First-principles data

At the HSE06 hybrid DFT level, MgGa2Ge2 (space group I4/mmm) shows a density of states within about 0.2 eV of the Fermi level of 0.310 states/eV per atom.
According to r2SCAN meta-GGA, tetragonal NiCrBaAs2 (space group #119) ((100) plane strained biaxially by +3.6%) (remark: doubtful) has a density of states within about 0.2 eV of the Fermi level of 0.376 states/eV per atom, a spin polarisation near the Fermi level of 91.58 %, a largest spin moment on one atom of 2.968 μB, an energy relative to the unstrained cell of 22.17 meV/atom and a mean in-plane stress, positive in tension of 4.406 GPa.
At the r2SCAN+SOC level, ZrRuAu2 (space group P4/mmm) shows a density of states within about 0.2 eV of the Fermi level of 0.178 states/eV per atom and a mean Fermi velocity of 3.886 10⁵ m/s.
According to r2SCAN+rVV10, Ti4Mn (space group I4/m) (on the lattice of Ti4Mo) has a density of states within about 0.2 eV of the Fermi level of 1.363 states/eV per atom.